First-principles data

Q: What does SevenNet-0 (machine-learned potential) give for the (100) surface of V5Ru2Fe (space group I4/mmm) (8.3 Å film)?
A: The specific surface energy is 2.42 J/m^2.

Q: What does r2SCAN give for Cd$_{2}$Zn$_{3}$STe$_{4}$ (11$\bar{2}$0) (space group #160) (8.6 Å thick film)?
A: The specific surface energy is 0.18 J/m^2.